Calculated properties

According to r²SCAN+rVV10, the (0001) face of beta-Si₃N₄ bearing, per square nanometer, 6.0 F and 6.0 NH, then modified by adsorption of 0.7 HF per square nanometer (1.50 nm^2 surface supercell) has a vacuum level offset between the modified and unmodified surfaces (modified minus unmodified), referenced to the bulk-like region of the slab of 0.09 eV.